1. AlN (aluminum nitride), Pd at the Al position (Pd_Al), charge -1, spin 1, about Cs symmetry, nucleus: N with 3 Al at 1.84 to 1.85 Å and 1 Pd at 2.13 Å, 2.13 Å from the atom with the most spin, mean of 2 alike: hybrid DFT (HSE06) smallest-magnitude principal value of the ¹⁴N hyperfine tensor 6.17 MHz, ¹⁴N principal hyperfine coupling constant (middle by magnitude) 7.25 MHz, ¹⁴N hyperfine A-tensor eigenvalue with the largest absolute value 21.4 MHz, part of the ¹⁴N hyperfine constant a_iso due to core-electron spin polarization -5.05 MHz